Simulation summary

We ran harmonic transition-state theory on RPBE//rev-vdW-DF2 on the reaction MeCpH* → (MeCp)* + H* on Ru(0001) (MeCpH: 1-methylcyclopentadiene) and found that its lg(k_fwd/s⁻¹) at 200 °C is 11.2, its lg(k_fwd/s⁻¹) at 300 °C is 11.6, its lg(k_fwd/s⁻¹) at 400 °C is 11.9, its log10 of the reverse rate constant in s⁻¹ at 300 °C, per site at unit coverages is 4.9 and its log10 of the reactive uptake coefficient per gas-surface collision at T = 300 °C is -1.1.
When the reaction C6H6* → cyclo[CCHCHCHCHCH]* + H* on Si-terminated tetragonal WSi2(112) is calculated with harmonic transition-state theory on rev-vdW-DF2 (remark: this method missed its lab check on barriers), the lg(k_fwd/s⁻¹) at 200 °C is 1.3, the lg(k_fwd/s⁻¹) at 300 °C is 3.6, the lg(k_fwd/s⁻¹) at 400 °C is 5.3, the log10 of the reverse rate constant in s⁻¹ at 300 °C, per site at unit coverages is -1.0 and the log10 of the reactive uptake coefficient per gas-surface collision at T = 300 °C is -5.2.
We ran harmonic transition-state theory on r2SCAN+rVV10//rev-vdW-DF2 on the reaction cyclo[CH(SiH3)CHCHCHCH]* → (Cp)* + SiH3* on Ni/Si-terminated NiSi(111) (remark: the same calculation in rev-vdW-DF2 missed its lab check on barriers; a much lower path may exist; the saddle is mainly another motion than the bond's breaking) and found that its lg(k_fwd/s⁻¹) at 200 °C is -4.1, its lg(k_fwd/s⁻¹) at 300 °C is -1.1, its lg(k_fwd/s⁻¹) at 400 °C is 1.1, its log10 of the reverse rate constant in s⁻¹ at 300 °C, per site at unit coverages is -9.8 and its log10 of the reactive uptake coefficient per gas-surface collision at T = 300 °C is -2.2.
When the surface reaction CNC(CH3)(O)NC_ads → CH3C(O)NC_ads + CN_ads over Rh(111) is calculated with harmonic transition-state theory on rev-vdW-DF2 (remark: this method missed its lab check on barriers), the lg(k_fwd/s⁻¹) at 200 °C is 12.7, the lg(k_fwd/s⁻¹) at 300 °C is 12.8, the lg(k_fwd/s⁻¹) at 400 °C is 12.9 and the log10 of the reverse rate constant in s⁻¹ at 300 °C, per site at unit coverages is 4.3.
When the reaction Al(acac)(CH3)* → Al(CH3)* + acac* on Al-terminated RuAl(100) (acac: acetylacetonate) is calculated with harmonic transition-state theory on RPBE//rev-vdW-DF2, the lg(k_fwd/s⁻¹) at 200 °C is -4.2, the lg(k_fwd/s⁻¹) at 300 °C is -0.9, the lg(k_fwd/s⁻¹) at 400 °C is 1.4 and the log10 of the reverse rate constant in s⁻¹ at 300 °C, per site at unit coverages is 13.1.
We ran harmonic transition-state theory on rev-vdW-DF2 on cleavage of hydrogen from surface-bound CH3CH(CH3)NCHCNCH(CH3)CH3, with CH3CH(CH3)NCHCNC(CH3)CH3 and H both staying adsorbed, on NiSi2(111) terminated by silicon (remark: this method missed its lab check on barriers) and found that its lg(k_fwd/s⁻¹) at 200 °C is 7.3, its lg(k_fwd/s⁻¹) at 300 °C is 8.3, its lg(k_fwd/s⁻¹) at 400 °C is 9.0 and its log10 of the reverse rate constant in s⁻¹ at 300 °C, per site at unit coverages is 10.6.
When SiH2CH3* dissociation to CH3* + SiH2* on Mo3Si(110)-Si is calculated with harmonic transition-state theory on rev-vdW-DF2 (remark: this method missed its lab check on barriers), the lg(k_fwd/s⁻¹) at 200 °C is 1.6, the lg(k_fwd/s⁻¹) at 300 °C is 3.5, the lg(k_fwd/s⁻¹) at 400 °C is 4.8 and the log10 of the reverse rate constant in s⁻¹ at 300 °C, per site at unit coverages is 5.1.
We ran harmonic transition-state theory on r2SCAN+rVV10//rev-vdW-DF2 on SiClN(C(CH3)(NCH3))(CH3)* → Me-amd* + SiCl* on Ni-terminated δ-Ni2Si(100) (b < a < c) (Me-amd: N,N'-dimethylacetamidinate) (remark: the same calculation in rev-vdW-DF2 missed its lab check on barriers) and found that its lg(k_fwd/s⁻¹) at 200 °C is 4.9, its lg(k_fwd/s⁻¹) at 300 °C is 6.2, its lg(k_fwd/s⁻¹) at 400 °C is 7.1 and its log10 of the reverse rate constant in s⁻¹ at 300 °C, per site at unit coverages is 10.0.
When the reaction Co(iPr-amd)* + H* → Co* + HiPr-amd* on Si-terminated CoSi2(111) (HiPr-amd: N,N'-diisopropylacetamidine, iPr-amd: N,N'-diisopropylacetamidinate) is calculated with harmonic transition-state theory on rev-vdW-DF2 (remark: this method missed its lab check on barriers; the saddle is only one stage's, and another may be higher; DFT didn't follow the whole path), the log₁₀(k_1/s⁻¹), forward step, per site with θ = 1 for each adsorbed reactant, T = 200 °C is 2.7, the log₁₀(k_1/s⁻¹), forward step, per site with θ = 1 for each adsorbed reactant, T = 300 °C is 4.5, the log₁₀(k_1/s⁻¹), forward step, per site with θ = 1 for each adsorbed reactant, T = 400 °C is 5.8 and the log10 of the reverse rate constant in s⁻¹ at 300 °C, per site at unit coverages is 10.1.
We ran harmonic transition-state theory on rev-vdW-DF2 on cleavage of hydrogen from surface-bound CH2CH, with C2H2 and H both staying adsorbed, on Al3Ta(110) terminated by aluminum (remark: this method missed its lab check on barriers) and found that its lg(k_fwd/s⁻¹) at 200 °C is 3.6, its lg(k_fwd/s⁻¹) at 300 °C is 5.2, its lg(k_fwd/s⁻¹) at 400 °C is 6.2 and its log10 of the reverse rate constant in s⁻¹ at 300 °C, per site at unit coverages is 9.6.
When the reaction Co(Cp)* → Co(cyclo[CCHCHCHCH])* + H* on Co/Si-terminated CoSi(100) precovered with 13.7 Si per nm² (surface cell area 1.17 nm²) is calculated with harmonic transition-state theory on RPBE//rev-vdW-DF2 (remark: the surface itself rearranges; the layer rearranges into a higher form than its reference, and a lower one may exist), the lg(k_fwd/s⁻¹) at 200 °C is -7.5, the lg(k_fwd/s⁻¹) at 300 °C is -4.1 and the lg(k_fwd/s⁻¹) at 400 °C is -1.6.
When the decomposition of adsorbed C2H2 to adsorbed CHC and adsorbed H on the silicon-terminated (10-11) face of hexagonal MoSi2 is calculated with harmonic transition-state theory on optB88-vdW//rev-vdW-DF2 (remark: the same calculation in rev-vdW-DF2 missed its lab check on barriers), the lg(k_fwd/s⁻¹) at 200 °C is -1.4, the lg(k_fwd/s⁻¹) at 300 °C is 1.2, the lg(k_fwd/s⁻¹) at 400 °C is 3.0, the log10 of the reverse rate constant in s⁻¹ at 300 °C, per site at unit coverages is 1.2 and the log10 of the reactive uptake coefficient per gas-surface collision at T = 300 °C is 0.0.
We ran harmonic transition-state theory on RPBE//rev-vdW-DF2 on formation of cyclo[C(CHC)CHCHCHCH]* and H* from cyclo[C(CHCH)CHCHCHCH]* on the Mo(110) facet and found that its lg(k_fwd/s⁻¹) at 200 °C is 7.5, its lg(k_fwd/s⁻¹) at 300 °C is 8.6, its lg(k_fwd/s⁻¹) at 400 °C is 9.3 and its log10 of the reverse rate constant in s⁻¹ at 300 °C, per site at unit coverages is 5.7.
We ran harmonic transition-state theory on optB88-vdW//rev-vdW-DF2 on the reaction SiCl3CH3* → SiCl2CH3* + Cl* on Si-terminated HfSi(210) (axes b < c < a) (remark: the same calculation in rev-vdW-DF2 missed its lab check on barriers) and found that its lg(k_fwd/s⁻¹) at 200 °C is 9.0, its lg(k_fwd/s⁻¹) at 300 °C is 9.6, its lg(k_fwd/s⁻¹) at 400 °C is 10.0, its log10 of the reverse rate constant in s⁻¹ at 300 °C, per site at unit coverages is -7.0 and its log10 of the reactive uptake coefficient per gas-surface collision at T = 300 °C is -0.4.
We ran harmonic transition-state theory on r2SCAN+rVV10//rev-vdW-DF2 on the reaction cyclo[CH2CH2CH2CH2CHCH]* → cyclo[CH2CH2CH2CHCHCH]* + H* on W(110) (remark: the same calculation in rev-vdW-DF2 missed its lab check on barriers) and found that its lg(k_fwd/s⁻¹) at 200 °C is 11.2, its lg(k_fwd/s⁻¹) at 300 °C is 11.5, its lg(k_fwd/s⁻¹) at 400 °C is 11.8, its log10 of the reverse rate constant in s⁻¹ at 300 °C, per site at unit coverages is 5.1 and its log10 of the reactive uptake coefficient per gas-surface collision at T = 300 °C is 0.0.
When the reaction CH2C* → CHC* + H* on N-terminated ε-TaN(10-11) is calculated with harmonic transition-state theory on rev-vdW-DF2 (remark: this method missed its lab check on barriers), the lg(k_fwd/s⁻¹) at 200 °C is 7.4, the lg(k_fwd/s⁻¹) at 300 °C is 8.4, the lg(k_fwd/s⁻¹) at 400 °C is 9.0 and the log10 of the reverse rate constant in s⁻¹ at 300 °C, per site at unit coverages is 3.6.
We ran harmonic transition-state theory on optB88-vdW//rev-vdW-DF2 on the formation of SiCl2* and an adsorbed hydrogen atom from SiHCl2* on silicon-terminated C49-type TiSi2(021) (Miller indices for a < c < b) (remark: the same calculation in rev-vdW-DF2 missed its lab check on barriers) and found that its lg(k_fwd/s⁻¹) at 200 °C is 8.5, its lg(k_fwd/s⁻¹) at 300 °C is 9.3, its lg(k_fwd/s⁻¹) at 400 °C is 9.9 and its log10 of the reverse rate constant in s⁻¹ at 300 °C, per site at unit coverages is 7.4.
When the dissociation of adsorbed CF2C(O)CHC(CF)O into adsorbed CC(O)CHC(CF2)O and F on Cu(111) is calculated with harmonic transition-state theory on r2SCAN+rVV10//rev-vdW-DF2 (remark: the same calculation in rev-vdW-DF2 missed its lab check on barriers), the lg(k_fwd/s⁻¹) at 200 °C is 7.6, the lg(k_fwd/s⁻¹) at 300 °C is 8.7, the lg(k_fwd/s⁻¹) at 400 °C is 9.4 and the log10 of the reverse rate constant in s⁻¹ at 300 °C, per site at unit coverages is 3.8.
When the reaction CHC* → C2* + H* on Al/Sc-terminated Al3Sc(111) is calculated with harmonic transition-state theory on rev-vdW-DF2 (remark: this method missed its lab check on barriers; the surface itself rearranges), the lg(k_fwd/s⁻¹) at 200 °C is 5.0, the lg(k_fwd/s⁻¹) at 300 °C is 6.4, the lg(k_fwd/s⁻¹) at 400 °C is 7.5 and the log10 of the reverse rate constant in s⁻¹ at 300 °C, per site at unit coverages is 3.6.
We ran harmonic transition-state theory on optB88-vdW//rev-vdW-DF2 on the reaction Al(CH3CH(CH2)CH3)2* → Al(CH3CH(CH2)CH3)* + CH3CH(CH2)CH3* on Al-terminated γ-TiAl(110) (remark: the same calculation in rev-vdW-DF2 missed its lab check on barriers; no saddle, as the path falls straight to the products) and found that its lg(k_fwd/s⁻¹) at 200 °C is 12.6, its lg(k_fwd/s⁻¹) at 300 °C is 12.6, its lg(k_fwd/s⁻¹) at 400 °C is 12.6 and its log10 of the reverse rate constant in s⁻¹ at 300 °C, per site at unit coverages is 11.0.
We ran harmonic transition-state theory on optB88-vdW//rev-vdW-DF2 on the reaction Al(acac)(CH3)2* → Al(acac)(CH3)* + CH3* on Co(0001) (acac: acetylacetonate) (remark: the same calculation in rev-vdW-DF2 missed its lab check on barriers; no saddle, as the path falls straight to the products) and found that its lg(k_fwd/s⁻¹) at 200 °C is 12.4, its lg(k_fwd/s⁻¹) at 300 °C is 12.5, its lg(k_fwd/s⁻¹) at 400 °C is 12.5, its log10 of the reverse rate constant in s⁻¹ at 300 °C, per site at unit coverages is 8.1 and its log10 of the reactive uptake coefficient per gas-surface collision at T = 300 °C is 0.0.
We ran harmonic transition-state theory on r2SCAN+rVV10//rev-vdW-DF2 on the reaction SiClI* → SiI* + Cl* on Si-terminated IrSi(011) (axes b < a < c) (remark: the same calculation in rev-vdW-DF2 missed its lab check on barriers) and found that its lg(k_fwd/s⁻¹) at 200 °C is 7.5, its lg(k_fwd/s⁻¹) at 300 °C is 8.4 and its lg(k_fwd/s⁻¹) at 400 °C is 9.0.
We ran harmonic transition-state theory on r2SCAN+rVV10//rev-vdW-DF2 on the reaction AlH(CH3)2Cl* + Ti(CH3)Cl2* → Ti(CH3)2Cl2* + AlH(CH3)Cl* on the Al-terminated Al3Ti(110) surface (remark: the same calculation in rev-vdW-DF2 missed its lab check on barriers; may include the slab's own magnetism) and found that its log₁₀(k_1/s⁻¹), forward step, per site with θ = 1 for each adsorbed reactant, T = 200 °C is 5.2, its log₁₀(k_1/s⁻¹), forward step, per site with θ = 1 for each adsorbed reactant, T = 300 °C is 6.4 and its log₁₀(k_1/s⁻¹), forward step, per site with θ = 1 for each adsorbed reactant, T = 400 °C is 7.3.
We ran harmonic transition-state theory on r2SCAN+rVV10//rev-vdW-DF2 on cleavage of hydrogen from surface-bound CH3NH, with CH2NH and H both staying adsorbed, on TaSi2(10-12) terminated by silicon (remark: the same calculation in rev-vdW-DF2 missed its lab check on barriers) and found that its lg(k_fwd/s⁻¹) at 200 °C is -3.8, its lg(k_fwd/s⁻¹) at 300 °C is -0.9 and its lg(k_fwd/s⁻¹) at 400 °C is 1.1.